First-principles data

With DFT-r2SCAN, we obtain for tetragonal PtAg3Au12 [P4/mmm, tetragonal] an Au–Au nearest-neighbor distance of 2.87 angstrom, a dNN(Pt–Au) of 2.87 angstrom and a dNN(Ag–Au) of 2.90 angstrom.